DFT results

Formula  Symmetry  Method  Elastic constant C33 [GPa]  Elastic constant C44 [GPa]  Poisson's ratio (Hill average)  Longitudinal speed of sound in a polycrystal [km/s]  Transverse speed of sound in a polycrystal [km/s]  Elastic Debye temperature [K]
Pd6AgBi  P4/mmm, #123  PBEsol  196.8  59.64  0.397  4.167  1.726  231.3